First-principles data

monoclinic TlCsGeOSe$_{2}$ (C2/m, No. 12); r2SCAN+rVV10 shifted to the HSE06 gap; direct absorption edge (α = 1 μm⁻¹): 3.07 eV; calculated absorption edge offset above E$_{g}$: 0.19 eV; direct absorption edge (α = 10 μm⁻¹): 3.58 eV; optical absorption coefficient for vertical transitions at a wavelength of 589 nm: 0.00 per μm; η$_{max}$ of an ideal 0.5 μm thick solar cell (direct transitions only): 4.0 %
C7H5Br2O2Re (P21/m); r2SCAN+rVV10 shifted to the HSE06 gap; direct absorption edge (α = 1 μm⁻¹): 2.93 eV; calculated absorption edge offset above E$_{g}$: 0.34 eV; direct absorption edge (α = 10 μm⁻¹): 3.49 eV; optical absorption coefficient for vertical transitions at a wavelength of 589 nm: 0.00 per μm; η$_{max}$ of an ideal 0.5 μm thick solar cell (direct transitions only): 4.6 %